Simulation summary

Ta<sub>7</sub>Mo intermetallic (Im-3m, no. 229) by DFT (r2SCAN) → mean surface energy of the equilibrium shape 2.74 J/m², share of the equilibrium shape on its main form of face 51.1 %, flatness of the equilibrium shape 1, elongation of the equilibrium shape 1, sphericity of the equilibrium shape 0.97, formation energy of a 5 nm particle 0.345 eV per atom
lithium chromium titanium nitride (LiCrTi<sub>2</sub>N<sub>4</sub>) (Imma, no. 74) by DFT (r2SCAN) → net moment 0.00 μB/atom
La6WO12 (R-3), (0001) surface by r²SCAN+rVV10 → semilocal electron affinity 2.22 eV, semilocal ionisation energy 5.77 eV
Zr2AlC MAX phase (P63/mmc), dilute Si solute by DFT (r2SCAN) → heat of solution of Si at saturation 0.71 eV, change of volume by one atom of Si -4.3 Å³
Sr2Ag3In (Cm) by r²SCAN+rVV10 → elongation of the equilibrium shape 1.13, flatness of the equilibrium shape 1.1, share of the equilibrium shape on its main form of face 19 %, mean surface energy of the equilibrium shape 0.788 J/m², formation energy of a 5 nm particle -0.162 eV per atom, sphericity of the equilibrium shape 0.94
Th<sub>4</sub>GeAs<sub>3</sub> (Pm-3m, no. 221) by r²SCAN+rVV10 → net moment 0.00 μB/atom
ThCr2Si2-type SrRh<sub>2</sub>As<sub>2</sub> by DFT (r2SCAN) → energy of formation -0.89 eV/atom
Bi<sub>4</sub>O<sub>3</sub>(BO<sub>3</sub>)<sub>2</sub> (P2<sub>1</sub>/c, no. 14), (101)-oriented surface by DFT (r2SCAN) → ionization energy 4.96 eV
strontium calcium fluoride (Sr<sub>2</sub>CaF<sub>6</sub>) (Immm, no. 71) by DFT (r2SCAN) → net moment 0.00 μB/atom
L10 PdZn (P4/mmm, no. 123) by DFT (r2SCAN) → density 10.22 g/cm³, energy above competing phases -69 meV/atom, cohesive energy 3.37 eV/atom, states at Fermi level 0.20 per eV per atom
zinc indium sulfide (ZnIn<sub>2</sub>S<sub>4</sub>) (P6<sub>3</sub>mc, no. 186) by r²SCAN+rVV10 → density 4.42 g/cm³, energy above competing phases 79 meV/atom, cohesive energy 3.51 eV/atom; vs experimental value: ZnIn2S4 (layered hexagonal): density = 4.38 g/cm³
La3Ni4P4 (Immm), (017) surface, no spin by DFT (r2SCAN) → surface energy 1.00 J/m2
Ca<sub>16</sub>SnSi<sub>7</sub>O<sub>32</sub> (P1, no. 1), spin polarization neglected by DFT (r2SCAN) → density 3.47 g/cm³, cohesive energy 6.07 eV/atom
magnesium zinc sulfide (MgZnS<sub>2</sub>) (P-4m2, no. 115), Li<sub>i</sub> defect by a hydrogen-like model (on r²SCAN's band mass) (remark: a hydrogen-like estimate) → defect's donor level, below the conduction-band bottom 0.06 eV, defect's deepest level, from the nearer band edge 0.06 eV
CuAsTe (Pnma), (100) surface by r²SCAN+rVV10 → work function 4.46 eV
MgSb<sub>2</sub>Te<sub>4</sub> (R-3m, no. 166) by HSE06 with spin-orbit coupling where it matters, averaged at 300 K, over all directions → mean hole mass in HSE06 0.35 mₑ
Fe2GeO4 (Fd-3m), ion: H, by: interstitial, directions: 1 by a learned potential (on structures that it relaxed and DFT didn't) → migration barrier for interstitial H along the easiest path, by a learned potential 0.141 eV
Al4SiC4 (P63mc) by derived from HSE06, and from the study of doping limits (r²SCAN, against HSE06's band edges) → span between the two doping limits -0.07 eV
Ca<sub>12</sub>PbTi<sub>11</sub>(BO<sub>3</sub>)<sub>24</sub> (P-1, no. 2) by DFT (r2SCAN) → volume 10.5 Å³/atom
AgC<sub>6</sub>N<sub>5</sub>H<sub>4</sub> (P-1, no. 2) by r²SCAN+rVV10 → density 2.56 g/cm³, energy above competing phases 303 meV/atom, cohesive energy 5.02 eV/atom
defect chalcopyrite HgGa<sub>2</sub>S<sub>4</sub>, (100)-oriented surface by DFT (r2SCAN) → surface energy 0.46 J/m2
lanthanum indium oxide (La<sub>3</sub>InO<sub>6</sub>) (Cmc2<sub>1</sub>, no. 36), Na<sub>i</sub> defect by r²SCAN, against HSE06's band edges → defect's donor level, below the conduction-band bottom 0.75 eV, defect's acceptor level, above the valence-band top 3.71 eV, defect's deepest level, from the nearer band edge 0.75 eV
SnBi2Se (R-3m) by r²SCAN+rVV10 → volume 29.4 Å³/atom
Sc<sub>2</sub>NiAl<sub>8</sub> intermetallic (P4/mmm, no. 123), O<sub>i</sub> defect by DFT (r2SCAN) → binding energy of one added O atom 3.25 eV, volume that one added O atom takes up 9.9 Å³, change of the cell's net moment with one O atom added 0.00 μB
Sc<sub>4</sub>AsTe<sub>3</sub> (P6<sub>3</sub>/mmc, no. 194), (10-10)-oriented surface by DFT (r2SCAN) (remark: on (10−10), next to Sc) → barrier to splitting adsorbed NH3 in r2SCAN 1.12 eV, transition-state energy for splitting NH3 in r2SCAN -0.046 eV, energy of NH3's fragments side by side in r2SCAN -1.33 eV
ZnN2H4Te (P21), scheme: MBD-FI, parts: layers by HSE06+MBD-FI (on r²SCAN+D4's structures) → exfoliation energy in HSE06+MBD-FI 21.9 meV/Å²
AsS<sub>2</sub> (C2, no. 5) by hybrid DFT (HSE06) → computed band gap 2.21 eV
niobium zinc silicide (Nb<sub>4</sub>ZnSi) (P4/mcc, no. 124), (112)-oriented surface by DFT (r2SCAN) → work function 4.09 eV
thortveitite-type In<sub>2</sub>Ge<sub>2</sub>O<sub>7</sub> (C2/m, no. 12) by hybrid DFT (HSE06) (remark: or more) → least vertical distance from the electrons' band to the next, near its edge, in HSE06 3 eV
TaMnIr<sub>2</sub> intermetallic (P4/mmm, no. 123) by DFT (r2SCAN) → energy of formation -0.60 eV/atom
hafnium copper antimonide (Hf<sub>2</sub>CuSb<sub>3</sub>) (P-4m2, no. 115) by DFT (r2SCAN) → density 10.04 g/cm³, energy above competing phases 52 meV/atom, cohesive energy 4.46 eV/atom, states at Fermi level 0.49 per eV per atom
calcium aluminum oxide (CaAl<sub>4</sub>O<sub>7</sub>) (C2/c, no. 15) by DFT (r2SCAN) → mean electron mass 0.44 m_e